Computed values

| compound | symmetry | theory | remark | result |
|---|---|---|---|---|
| hexagonal Hf₂Ti₃Ta | #187 | r²SCAN | - | largest atomic moment 0.58 μB; magnetisation 0.05 T; size of the spin polarisation at Fermi level 13 % |
| monoclinic V₃SbS₆ | #8 | r²SCAN | - | largest atomic moment 1.16 μB; magnetisation 0.00 T; lead of parallel spins over the best other order -64 meV per magnetic atom |
| CoPtCu2Au7O2 | P3m1 | r²SCAN+rVV10 | the magnetic order is undecided | largest atomic moment 0.06 μB; magnetisation 0.00 T; size of the spin polarisation at Fermi level 0.0 %; lead of parallel spins over the best other order -1 meV per magnetic atom |
| BaNiS2 | P4/nmm | r²SCAN | - | largest atomic moment 1.09 μB; magnetisation 0.00 T; size of the spin polarisation at Fermi level 0.0 %; lead of parallel spins over the best other order -48 meV per magnetic atom |
| trigonal TaSeS | #164 | r²SCAN+rVV10 | the magnetic order is undecided | largest atomic moment 0.34 μB; magnetisation 0.14 T; size of the spin polarisation at Fermi level 42 %; lead of parallel spins over the best other order 0.0 meV per magnetic atom |
| hexagonal CaLuBe₂B₂ | #187 | r²SCAN | - | largest atomic moment 0.05 μB; magnetisation 0.03 T; size of the spin polarisation at Fermi level 21 %; lead of parallel spins over the best other order 13 meV per magnetic atom |
| cubic NbRhZn₂ | #225 | r²SCAN | the magnetic order is undecided | largest atomic moment 0.14 μB; magnetisation 0.04 T; size of the spin polarisation at Fermi level 85 %; lead of parallel spins over the best other order 0.8 meV per magnetic atom |
| κ-Co₃AlC | - | r²SCAN | - | largest atomic moment 0.99 μB; magnetisation 0.65 T; size of the spin polarisation at Fermi level 5 %; lead of parallel spins over the best other order 19.2 meV per magnetic atom |